formula & symmetry & case & method & remark & result \\
\hline
Z-phase NbCrN & - & neutral N vacancy, 24-atom host supercell & HSE12s & - & D(E) averaged from about 0.4 eV below to about 0.4 eV above E$_{F}$ 0.329 states/eV per atom \\
tetragonal MnFe$_{6}$Pt$_{3}$Ni$_{4}$ & P4mm, #99 & substitutional Co impurity at the Fe site (site 4 of 6), Co doping level: 16.7% & vdW-DF-C09 & - & D(E) averaged from about 0.4 eV below to about 0.4 eV above E$_{F}$ 0.970 states/eV per atom; electron spin polarization in an energy window around E$_{F}$ -42.41 %; total spin magnetic moment of the cell 22.41 μB; maximum spin magnetic moment on a single atom 3.129 μB \\
cubic Ta$_{6}$PtSn & Pm-3, #200 & - & HSE & - & D(E) averaged from about 0.4 eV below to about 0.4 eV above E$_{F}$ 0.866 states/eV per atom \\
hexagonal AuAl & P-6m2, #187 & substitutional In impurity at the Al site, In doping level: 5.56% & GGA-PBEsol & - & D(E) averaged from about 0.4 eV below to about 0.4 eV above E$_{F}$ 0.299 states/eV per atom \\
cubic Ti$_{3}$Zn$_{2}$O & P4$_{1}$32, #213 & substitutional Ga impurity at the Zn site, 1 of 8 replaced & GGA-PBEsol & - & D(E) averaged from about 0.4 eV below to about 0.4 eV above E$_{F}$ 0.780 states/eV per atom \\
rhombohedral La$_{6}$IrCoPt$_{2}$ & R3, #146 & - & HSE & - & D(E) averaged from about 0.4 eV below to about 0.4 eV above E$_{F}$ 0.614 states/eV per atom \\
Zr8CuNiGa2 & P422 & - & MS-B86bl & - & D(E) averaged from about 0.4 eV below to about 0.4 eV above E$_{F}$ 1.224 states/eV per atom \\
trigonal Zr$_{3}$W$_{3}$Al$_{2}$C$_{4}$ & P3m1, #156 & substitutional Ta impurity at the Zr site (site 2 of 3), 1 of 12 replaced & r²SCAN & - & D(E) averaged from about 0.4 eV below to about 0.4 eV above E$_{F}$ 0.396 states/eV per atom \\
tetragonal La$_{8}$PtPd$_{5}$ & I-4, #82 & neutral Pd vacancy (site 1 of 2), 28-atom host supercell & optB88-vdW & - & D(E) averaged from about 0.4 eV below to about 0.4 eV above E$_{F}$ 1.011 states/eV per atom \\
hexagonal TiNbCAs & P6$_{3}$mc, #186 & neutral Nb vacancy, 32-atom host supercell & MS2 & - & D(E) averaged from about 0.4 eV below to about 0.4 eV above E$_{F}$ 0.411 states/eV per atom \\
Ni2In-type MnCoGe & - & substitutional Ga impurity at the Co site, 1 of 12 replaced & r²SCAN & - & D(E) averaged from about 0.4 eV below to about 0.4 eV above E$_{F}$ 0.473 states/eV per atom; electron spin polarization in an energy window around E$_{F}$ -17.77 %; total spin magnetic moment of the cell 51.67 μB; maximum spin magnetic moment on a single atom 3.695 μB \\
cubic YNi$_{4}$In & F-43m, #216 & neutral interstitial N, 24-atom host supercell & HISS & - & D(E) averaged from about 0.4 eV below to about 0.4 eV above E$_{F}$ 0.425 states/eV per atom \\
delta-Pd$_{2}$Al$_{3}$ & - & substitutional Ga impurity at the Pd site, 1 of 12 replaced & r²SCAN & - & D(E) averaged from about 0.4 eV below to about 0.4 eV above E$_{F}$ 0.206 states/eV per atom \\
tetragonal La$_{2}$ZnO$_{2}$ & I4/mmm, #139 & - & GGA-PBEsol & - & D(E) averaged from about 0.4 eV below to about 0.4 eV above E$_{F}$ 0.573 states/eV per atom \\
trigonal Ba$_{2}$SrAg$_{6}$ & P-31m, #162 & neutral Ag vacancy, 27-atom host supercell & r2SCAN+SOC & - & D(E) averaged from about 0.4 eV below to about 0.4 eV above E$_{F}$ 0.414 states/eV per atom \\
CaAu2Zn5 & Immm & - & HSE & - & D(E) averaged from about 0.4 eV below to about 0.4 eV above E$_{F}$ 0.339 states/eV per atom \\
tetragonal ytterbium rhodium silicide (YbRh$_{2}$Si$_{2}$) & I4/mmm, #139 & substitutional Cu impurity at the Rh site, 1 of 10 replaced & GGA-PBEsol & doubtful & D(E) averaged from about 0.4 eV below to about 0.4 eV above E$_{F}$ 2.273 states/eV per atom \\
Pt2In3Ga & Pn-3m & - & r²SCAN & doubtful & D(E) averaged from about 0.4 eV below to about 0.4 eV above E$_{F}$ 0.332 states/eV per atom \\
BaLaFeBiO6 & Cm & neutral Bi interstitial, 30-atom cell & r²SCAN & - & D(E) averaged from about 0.4 eV below to about 0.4 eV above E$_{F}$ 0.076 states/eV per atom; electron spin polarization in an energy window around E$_{F}$ 92.79 %; total spin magnetic moment of the cell 13 μB; maximum spin magnetic moment on a single atom 3.774 μB \\
tetragonal TiZnIn$_{2}$ & P4/mmm, #123 & substitutional Mn impurity at the Ti site, Mn doping level: 25% & r2SCAN+rVV10 & - & D(E) averaged from about 0.4 eV below to about 0.4 eV above E$_{F}$ 0.399 states/eV per atom; electron spin polarization in an energy window around E$_{F}$ 14.59 %; total spin magnetic moment of the cell 4.638 μB; maximum spin magnetic moment on a single atom 4.021 μB \\
CsCl-type NiMn & - & substitutional Al impurity at the Mn site, 1 of 16 replaced & GGA-PBEsol & - & D(E) averaged from about 0.4 eV below to about 0.4 eV above E$_{F}$ 0.811 states/eV per atom; electron spin polarization in an energy window around E$_{F}$ -41.11 %; total spin magnetic moment of the cell 63.8 μB; maximum spin magnetic moment on a single atom 3.411 μB \\
hexagonal TiAg$_{2}$ & P6/mmm, #191 & substitutional Cd impurity at the Ag site, 1 of 18 replaced & GGA-PBEsol & - & D(E) averaged from about 0.4 eV below to about 0.4 eV above E$_{F}$ 0.754 states/eV per atom \\
TiCoSi & P31m & Rh substituting for Ti, 1 in 9 & HSE & - & D(E) averaged from about 0.4 eV below to about 0.4 eV above E$_{F}$ 0.317 states/eV per atom \\
monoclinic YNi$_{4}$Cu$_{8}$ & C2/m, #12 & - & GGA-PBEsol & - & D(E) averaged from about 0.4 eV below to about 0.4 eV above E$_{F}$ 0.618 states/eV per atom \\